## SrAlGaSe4 [Ama2]
MACE-MPA-0 (machine-learned potential) results
atomic volume: 27.7 Å3/atom

## LaYPt2 [Amm2], (001) biaxial strain, ε = +0.8%
HSE06 results
remark: without LO-TO splitting
highest Γ-point phonon frequency: 153 cm-1

## Lu2N [R-3m], on the lattice of Y2N
rVV10 results
lowest optical phonon frequency at Γ (imaginary shown as negative): 27.93 cm-1

## RuSn2 [I4/mcm], +2% (110) biaxial strain, out-of-plane dimension fixed
HSE06 results
lowest optical phonon frequency at Γ (imaginary shown as negative): 81.63 cm-1

## BiTe2 [P-1]
PBEsol+D3(BJ) results
density of states N(E) averaged over approximately EF ± 0.2 eV: 0.420 states/eV per atom

## La2CCl [R-3m]
BEEF-vdW results
ΔEf: -1.14 eV atom⁻¹

## CsRb3K2As2 [P3m1], at 1 GPa
BEEF-vdW results
atomic volume: 41.8 Å3/atom

## Hg3ZnSe3Te [Pm]
PET-OMat-S (machine-learned potential) results
lowest optical phonon frequency at Γ (imaginary shown as negative): 19.45 cm-1

## Zr2S3Te [P3m1]
rVV10 results
D_calc: 4.429 g/cm³
mean NN distance: 2.645 angstrom
cell length a: 3.774 angstrom
length of lattice vector c: 12.35 angstrom
average Zr-site bond length (6 nearest neighbors): 2.679 angstrom

## BaRu2BGe2 [P4/mmm]
PET-OMAD-S (machine-learned potential) results
ΔEf: -0.44 eV atom⁻¹

## Au3AsTe4 [I-42m]
r²SCAN results
lowest optical phonon frequency at Γ (imaginary shown as negative): 23.65 cm-1

## CrCu5 [Cmmm]
GGA-PBEsol results
remark: doubtful: it relaxed to a cell whose proportions differ from the given one's by over 8%
ΔEf: 0.18 eV atom⁻¹

## CuCd2InSe4 [Cm], -1% biaxial strain in the (010) plane
GGA-PBEsol results
strain energy per atom: 1.324 meV atom⁻¹
average in-plane stress (σxx + σyy)/2 (tensile > 0): -0.801 GPa

## HfZrGe2Sb2 [Imma]
mBEEF results
ΔEf: -0.59 eV atom⁻¹

## W4Si3Ge [C2/m]
GGA-PBEsol results
remark: doubtful: it relaxed to a cell whose proportions differ from the given one's by over 8%; without LO-TO splitting
highest Γ-point phonon frequency: 445 cm-1

## K2MgHfTe4 [I-42m]
HSE06 results
D_calc: 4.650 g/cm³
mean NN distance: 2.980 angstrom
cell length a: 8.819 angstrom
length of lattice vector c: 7.268 angstrom
average Hf-site bond length (4 nearest neighbors): 2.746 angstrom